Q: What does PBEsol + Boltzmann transport give for Si-terminated fluorite CoSi2(111) under a thin melt-quenched Ru layer (adlayer density 30 atoms/nm², ensemble average of 2 samples, crystal truncated with its outer layer 0.77 Å above the (Co) layer directly beneath, 2D cell area 147 Å²) (remark: the same calculation in r2SCAN missed its lab check on pure metals; a learned potential made the layer; so thin a layer can crystallize, which makes the result depend on the cell)?
A: The diffuseness 1 - p of electron scattering (share of drift momentum lost, 0 if specular) is 0.714 and the added resistivity times thickness per surface of a thick film is 13.28 μΩ cm nm.

Q: What does r2SCAN + Boltzmann transport give for bare, flat fcc Cu(331) surface (1×1 surface unit cell) (remark: this method missed its lab check)?
A: The diffuseness 1 - p of electron scattering (share of drift momentum lost, 0 if specular) is 0.337, the added resistivity times thickness per surface of a thick film (averaged over current directions) is 4.29 μΩ cm nm, the added resistivity times thickness per surface of a thick film (current along [1-10]) is 1.48 μΩ cm nm, the added resistivity times thickness per surface of a thick film (current along [11-6]) is 7.10 μΩ cm nm, the diffuseness 1 - p of electron scattering (share of drift momentum lost, 0 if specular) (before relaxation) is 0.339 and the added resistivity times thickness per surface of a thick film (if it were fully diffuse) is 12.72 μΩ cm nm.

Q: What does PBEsol + Boltzmann transport give for C54 TiSi2(001) with one adsorbed Si atom per cell (157 Å² surface cell, with a the shortest axis and c the longest) (remark: the same calculation in r2SCAN missed its lab check on pure metals; the bare face reconstructs in this cell)?
A: The diffuseness 1 - p of electron scattering (share of drift momentum lost, 0 if specular) is 0.425, the added resistivity times thickness per surface of a thick film (averaged over current directions) is 7.01 μΩ cm nm, the added resistivity times thickness per surface of a thick film (current along [100]) is 7.23 μΩ cm nm, the added resistivity times thickness per surface of a thick film (current along [010]) is 6.79 μΩ cm nm, the diffuse-scattering cross-section per defect is 28.1 Å² and the rise in resistivity times thickness over the clean surface's, scaled to one defect per nm² is 4.64 μΩ cm nm.

Q: What does r2SCAN + Boltzmann transport give for fcc aluminum (111) surface with 8.1 nitrogen atoms per square nanometer, deposited at random sites and annealed (configurational average (2 samples), supercell area A = 111 Å²) (remark: this method missed its lab check)?
A: The diffuseness 1 - p of electron scattering (share of drift momentum lost, 0 if specular) is 0.847 and the added resistivity times thickness per surface of a thick film is 8.02 μΩ cm nm.

Q: What does PBEsol + Boltzmann transport give for D022 Al3Ti(112) under a thin melt-quenched Al2O3 layer (layer of 50 atoms per nm², mean of 2 samples, 110 Å² surface cell) (remark: the same calculation in r2SCAN missed its lab check on pure metals; a learned potential made the layer)?
A: The diffuseness 1 - p of electron scattering (share of drift momentum lost, 0 if specular) is 0.881, the added resistivity times thickness per surface of a thick film (averaged over current directions) is 22.22 μΩ cm nm, the added resistivity times thickness per surface of a thick film (current along [11-1]) is 26.15 μΩ cm nm and the added resistivity times thickness per surface of a thick film (current along [1-10]) is 18.29 μΩ cm nm.

Q: What does LAK + Boltzmann transport give for fcc Ir(110) with one adsorbed O atom per cell (125 Å² surface cell) (remark: the same calculation in r2SCAN missed its lab check)?
A: The diffuseness 1 - p of electron scattering (share of drift momentum lost, 0 if specular) is 0.592, the added resistivity times thickness per surface of a thick film (averaged over current directions) is 4.20 μΩ cm nm, the added resistivity times thickness per surface of a thick film (current along [1-10]) is 3.25 μΩ cm nm, the added resistivity times thickness per surface of a thick film (current along [001]) is 5.14 μΩ cm nm, the diffuse-scattering cross-section per defect is 13.6 Å² and the rise in resistivity times thickness over the clean surface's, scaled to one defect per nm² is 0.96 μΩ cm nm.

Task: estimate the LAK + Boltzmann transport result for Al-terminated D022 Al3Ti(101) with a flat, clean surface (cut with its top layer 0.87 Å above the next (Al) layer, termination variant 1, primitive surface cell) (remark: the same calculation in r2SCAN missed its lab check on pure metals).
Answer: diffuseness 1 - p of electron scattering (share of drift momentum lost, 0 if specular) 0.357, added resistivity times thickness per surface of a thick film (averaged over current directions) 10.74 μΩ cm nm, added resistivity times thickness per surface of a thick film (current along [010]) 10.13 μΩ cm nm, added resistivity times thickness per surface of a thick film (current along [10-1]) 11.35 μΩ cm nm, diffuseness 1 - p of electron scattering (share of drift momentum lost, 0 if specular) (before relaxation) 0.388 and added resistivity times thickness per surface of a thick film (if it were fully diffuse) 30.12 μΩ cm nm

Q: What does r2SCAN + Boltzmann transport give for the (111) surface of Al3Lu in the L1_2 structure after adsorption of one N atom per simulation cell (120 Å² surface supercell) (remark: this method missed its lab check on pure metals)?
A: The diffuseness 1 - p of electron scattering (share of drift momentum lost, 0 if specular) is 0.698, the added resistivity times thickness per surface of a thick film is 15.32 μΩ cm nm, the diffuse-scattering cross-section per defect is 6.8 Å² and the rise in resistivity times thickness over the clean surface's, scaled to one defect per nm² is 1.50 μΩ cm nm.

Q: What does PBEsol + Boltzmann transport give for hcp Ru(10-11) with one adsorbed Cl atom per cell (cut with its top layer 0.34 Å above the next, 105 Å² surface cell) (remark: the same calculation in r2SCAN missed its lab check)?
A: The diffuseness 1 - p of electron scattering (share of drift momentum lost, 0 if specular) is 0.633, the added resistivity times thickness per surface of a thick film (averaged over current directions) is 5.73 μΩ cm nm, the added resistivity times thickness per surface of a thick film (current along [1-210]) is 5.41 μΩ cm nm, the added resistivity times thickness per surface of a thick film (current along [10-1-2]) is 6.05 μΩ cm nm, the diffuse-scattering cross-section per defect is 12.0 Å² and the rise in resistivity times thickness over the clean surface's, scaled to one defect per nm² is 1.09 μΩ cm nm.

Q: What does LAK + Boltzmann transport give for Pmmn Cu3Al(100) with one adsorbed H atom per cell (92 Å² surface cell, with the a axis shorter than b) (remark: the same calculation in r2SCAN missed its lab check on pure metals)?
A: The diffuseness 1 - p of electron scattering (share of drift momentum lost, 0 if specular) is 0.241, the added resistivity times thickness per surface of a thick film (averaged over current directions) is 4.26 μΩ cm nm, the added resistivity times thickness per surface of a thick film (current along [001]) is 3.87 μΩ cm nm, the added resistivity times thickness per surface of a thick film (current along [010]) is 4.65 μΩ cm nm, the diffuse-scattering cross-section per defect is 12.6 Å² and the rise in resistivity times thickness over the clean surface's, scaled to one defect per nm² is 2.23 μΩ cm nm.

Task: estimate the r2SCAN + Boltzmann transport result for N-adsorbed fcc Rh(110), 1 N atom per simulation cell (123 Å² surface supercell) (remark: this method missed its lab check).
Answer: diffuseness 1 - p of electron scattering (share of drift momentum lost, 0 if specular) 0.593, added resistivity times thickness per surface of a thick film (averaged over current directions) 3.54 μΩ cm nm, added resistivity times thickness per surface of a thick film (current along [1-10]) 2.90 μΩ cm nm, added resistivity times thickness per surface of a thick film (current along [001]) 4.18 μΩ cm nm, diffuse-scattering cross-section per defect 10.4 Å² and rise in resistivity times thickness over the clean surface's, scaled to one defect per nm² 0.62 μΩ cm nm

Q: What does LAK + Boltzmann transport give for R-3m CaSi2(0001), Si termination, smooth bare surface (as-cut spacing of 0.95 Å from the top layer to the (Si) layer below, primitive surface cell) (remark: the same calculation in r2SCAN missed its lab check on pure metals)?
A: The diffuseness 1 - p of electron scattering (share of drift momentum lost, 0 if specular) is 0.061, the added resistivity times thickness per surface of a thick film is 2.50 μΩ cm nm, the diffuseness 1 - p of electron scattering (share of drift momentum lost, 0 if specular) (before relaxation) is 0.061 and the added resistivity times thickness per surface of a thick film (if it were fully diffuse) is 41.18 μΩ cm nm.